Calculated properties

| crystal | system | theory | remark | result |
|---|---|---|---|---|
| Pt adatom on Ru(10-10) | - | transition-state theory on RPBE with PBEsol's prefactor | the same calculation in r2SCAN+rVV10 missed its lab check on barriers; the slab's magnetism may be an artefact | adatom hop rate per path along the easy diffusion direction at 25 °C 1.2e+06 s⁻¹; adatom hop rate per path along the easy diffusion direction at 100 °C 2.8e+07 s⁻¹; adatom hop rate per path along the easy diffusion direction at 250 °C 1e+09 s⁻¹; adatom hop rate per path along the easy diffusion direction at 400 °C 7.5e+09 s⁻¹ |
| amorphous multicomponent oxide with In, Ga and Zn cations in a mole ratio of 2:1:3 | O atom (bonded to 1 In and 2 Zn; 2.74 Å from the defect) at interstitial H (charge +1; as a hydroxyl; nearest metals Zn at 2.4 Å, Zn at 2.5 Å, Zn at 2.6 Å, Ga at 2.9 Å and Zn at 3.2 Å) | r²SCAN | such values missed their lab check; a learned potential made the glass; includes a lasting rearrangement of the glass | ¹⁷O NMR quadrupolar coupling parameter C_Q 3.54 MHz; ηQ 0.52 |
| gaseous VH | name: vanadium monohydride | binary-encounter-Bethe (BEB) theory on G0W0 levels//ωB97X-D3(BJ) | not checked against measurements | total cross section for ionization by electron impact at 50 eV 5.73 Å²; total cross section for ionization by electron impact at 70 eV 5.79 Å²; total cross section for ionization by electron impact at 100 eV 5.54 Å²; total cross section for ionization by electron impact at 200 eV 4.44 Å²; total cross section for ionization by electron impact at 500 eV 2.68 Å²; total cross section for ionization by electron impact at 1000 eV 1.65 Å² |
| a-HfO2 on a-InGa3Zn2O8 | Ga atom (bonded to 3 O at 1.81 to 1.91 Å and 1 Ga at 2.44 Å; 2.2 Å from the defect's centre; 6.6 Å into the amorphous InGa3Zn2O8 from the other interface) at an O vacancy with added 2 H (charge +2; 5.9 Å into the amorphous InGa3Zn2O8 from the interface) in a stack | r2SCAN ΔSCF on HSE06 geometries | atoms' shifts narrowly missed their lab check; one small model of the interface; includes a wider rearrangement of the stack; atoms move off their sites; the passivant doesn't stay bonded at the defect | defect-induced shift in the Ga 2p binding energy of the same atom -0.24 eV |
| amorphous multicomponent oxide with In, Ga and Zn cations in a mole ratio of 5:1:6 | Zn atom (with a share of the trapped electrons; neighbours O at 1.92, 2.04 and 2.36 Å; nearest metal Zn at 2.43 Å; 1.55 Å from the defect) at an O vacancy with one H 2.4 Å away (charge -1; as H on metal; the missing O was bonded to 1 In and 2 Zn; the metals nearest to the vacant site are Zn at 1.5 Å, Zn at 1.6 Å, In at 2.4 Å, Zn at 2.8 Å and Zn at 2.9 Å) | LAK ΔSCF on r2SCAN geometries | not checked against measurements; a learned potential made the glass; it may ionize in a larger cell; metals trap two of the electrons, and in HSE06 such forms are almost never as stable as charge +1; without the cell's charged background, about 0.2 eV higher per unit of positive charge | Zn 2p chemical shift in binding energy, referenced to the average of all Zn sites in the defect-free film -0.06 eV |
| acetic acid adsorbed on β-Si3N4(0001) with 6.0 Cl and 6.0 NH per nm² | coverage 0.67 per nm², intact | r2SCAN+rVV10 | - | adsorption-induced deformation energy of the surface 0.01 eV; E_def(adsorbate) 0.00 eV; adsorbate-slab interaction energy, excluding deformation energies -0.31 eV; nonlocal dispersion contribution to the adsorption energy -0.17 eV |
| acidic hydrolysis of Si(OH)3-H with H3O⁺ in aqueous solution (Si–H bond scission) | microsolvated by 3 extra waters, 1 mol/L etchant, associative route | LC-ωPBE-D3(BJ)/SMD//B3LYP-D4 | this method missed its lab check; probably too high, as the hydronium must stay beside the bond | G_rel of the reactant complex (RC) at 25 °C, with the infinitely separated reactants set to zero 30.7 kJ/mol; Gibbs free energy of the first intermediate (adduct) relative to the separated reactants at 25 °C 68.7 kJ/mol; relative Gibbs energy of the adduct INT2 (25 °C, separated reactants as zero) 66.6 kJ/mol; Gibbs energy of the third transition state relative to the separated reactants (Si-H breaks and 2 H transfers, 25 °C) 122.7 kJ/mol |
| Cu diffusion along the coherent interface of Al(111) with Ti-terminated TiN(111) | periodic interface cell with 1:1 surface cells, 0° between the lattices, TiN strain -5.6% × -5.6% | r²SCAN | this method missed its lab check; an idealized interface | Cu_Al–V_Al pair migration barrier along [-101] 0.55 eV; Cu_Al–V_Al pair migration barrier along [1-21] 0.55 eV |
| β-Ga2O3 | substitutional Sb impurity at the Ga site (Sb(Ga)), Ga sublattice position coordinated by 6 O atoms, mean separation 2.00 Å, total spin magnetization 0 μB (charge state +2), 1 μB (charge state +1) | DD-r2SCAN | one charge is never the lowest (negative U); from an extrapolated curve; such barriers missed their lab check, and real ones can be far lower | classical e⁻ capture barrier (CCD curve crossing, q_initial = +2) 0.02 eV; nonradiative electron capture barrier in the Marcus approximation, charge state +2 before capture 0.04 eV |
| adsorbate-free Cu(110) surface | ordered monolayer of the thiol C10H5F17S (R-SH → RS* + ½ H2, R = 1H,1H,2H,2H-perfluorodecyl) | rev-vdW-DF2 | this kind of calculation missed its lab check; without the metal adatoms that real thiolates bind | packing density with the lowest energy per molecule among 2.79, 3.19 and 3.72 2.79 molecules/nm² |
| an O vacancy near the interface of SiO2 on the polar faces of Al0.25Ga0.75N | 1.8 Å into the amorphous SiO2 from interface 2, the N face, (000-1), of Al0.25Ga0.75N against SiO2, at a site bonded to 1 Ga + 1 Si | TASK | one site in one model; shallow levels aren't counted; the defect moves or rebonds away from this site | lowest-energy charge state with the Fermi level at the Al0.25Ga0.75N valence band edge 2 e; charge state with the lowest formation energy for EF at the CBM of Al0.25Ga0.75N 0.00 e |
| amorphous In-Ga-Zn oxide (In:Ga:Zn = 2:3:1) | O atom (bonded to 2 In and 1 Ga; to 1 In, 1 Ga and 1 Zn without the defect; 2.71 Å from the defect) at an O vacancy holding one H (charge +1; as H on metal; the missing O was bonded to 3 In; nearest metals In at 2.0 Å, In at 2.1 Å, In at 2.4 Å, Ga at 3.1 Å and Zn at 3.3 Å) | LAK on r2SCAN geometries | such values missed their lab check; a learned potential made the glass | ¹⁷O NMR quadrupolar coupling parameter C_Q 3.48 MHz |
| a bilayer of ZrSSe (Se-Zr-S from the bottom) on ZrSe2 in AbC AbC stacking | sites lettered from the bottom, anions in capitals, strained to a common lattice | rev-vdW-DF2 | not checked against measurements; sensitive to the choice of valence shells | interlayer spacing d (between the facing atomic planes) 2.963 Å |
| amorphous In-Ga-O with In:Ga = 1:1 | O atom (bonded to 3 In and 1 Ga; 3.58 Å from the defect) at interstitial H (charge -1; as H on metal; nearest metals Ga at 1.5 Å, In at 2.0 Å, In at 2.8 Å, Ga at 3.1 Å and In at 3.5 Å) | r²SCAN | such values missed their lab check; a learned potential made the glass; usually not the lowest form at this charge | ¹⁷O NMR quadrupolar coupling parameter C_Q 1.83 MHz; ηQ 0.68 |
| reaction Zr(CH3)* + H* → Zr* + CH4* on Al-terminated D023-ZrAl3(110) | - | harmonic transition-state theory on r2SCAN+rVV10//rev-vdW-DF2 | the same calculation in rev-vdW-DF2 missed its lab check on barriers; the saddle is only one stage's, and another may be higher; DFT didn't follow the whole path | log10 of the backward rate constant in site⁻¹ s⁻¹ at 300 °C and unit coverages 10.0 |
| Si(100)-(2×1), with one NH2 and one H on each dimer, and every NH2 on the same side of the row | reaction N-H* + Sn(NMe2)4 → N-Sn(NMe2)3* + HNMe2 (first ligand exchange), 1.18 nm² cell | HSE06-D3(BJ)//r2SCAN+rVV10 with a ωB97M-V cluster correction | r2SCAN+rVV10 missed its lab check on barriers | reaction barrier with respect to the adsorbed initial state 0.68 eV; energy of the transition state with respect to the infinitely separated reactants -0.24 eV; transition-state energy relative to the adsorbed products 0.61 eV; overall barrier height including desorption, max(Ej − Ei) over all states i and later states j 0.68 eV |